First-principles data

Crystal  Symmetry  System  Theory  Remark  Result
In3Te4  #166  (0001) in-plane biaxial strain of +0.5%  HSE06+D3(BJ)  -  theoretical band-gap energy 0.00 eV
RuLaBa2O6  #2  (100) in-plane biaxial strain of +0.5%  HSE06  not the ground state  net spin moment 0.30 μ_B/atom